Simulation summary

NiAlSi [F-43m]; r2SCAN, for the best-conducting or the mean polarisation; lowest plasmon energy for the most conductive or the average polarisation 2.01 eV
In$_5$Pt$_3$Cs$_9$ [#187], wavelength: 633, thickness: 10; r2SCAN, for the best-conducting or the mean polarisation (remark: above a zero of ε1 at 1.07 eV that is too damped to count); lowest plasmon energy for the most conductive or the average polarisation 2.89 eV
AlMo$_3$Nb$_3$Si [#146]; r2SCAN, for the best-conducting or the mean polarisation (remark: above a zero of ε1 at 0.12 eV that is too damped to count); lowest plasmon energy for the most conductive or the average polarisation 20.61 eV
InNi$_4$Dy [#216]; r2SCAN, for the best-conducting or the mean polarisation (remark: above a zero of ε1 at 0.29 eV that is too damped to count); lowest plasmon energy for the most conductive or the average polarisation 14.22 eV